Calculated properties

With rev-vdW-DF2, we obtain for TiNF2 adsorbed on the N/Ti-terminated TiN(100) surface a sum of net atomic Bader charges over the adsorbate of -0.82 e, a ΔΦ_ads at an area of 1.07 nm² per adsorbate of 0.57 eV and an ω_max of the adsorbate (harmonic) of 846 cm⁻¹. Calculations on HfCl4 on α-cristobalite SiO2 (101) with 4.9 Si-H groups per square nanometre (coverage 0.61 per nm², intact) with r²SCAN+rVV10 yield an adsorbate charge state from Bader charge analysis (net charge, electron gain negative) of 0.01 e and an adsorption-induced vacuum level shift of 0.07 eV. Calculations on MoCl4 adsorbed on Mo(110) precovered with 7.1 NH per nm² (1.12 nm² cell) with rev-vdW-DF2 (remark: the layer rearranges into a higher form than its reference, and a lower one may exist; it may split as it lands; the layer has a lower arrangement that the search missed; the search may have missed a lower arrangement of the layer) yield a sum of net atomic Bader charges over the adsorbate of -1.48 e, a ΔΦ_ads of 0.97 eV and an ω_max of the adsorbate (harmonic) of 328 cm⁻¹. With rev-vdW-DF2, we obtain for atomic Si adsorbed on W(110) a sum of net atomic Bader charges over the adsorbate of -0.27 e, a ΔΦ_ads at an area of 1.14 nm² per adsorbate of 0.01 eV and an ω_max of the adsorbate (harmonic) of 329 cm⁻¹.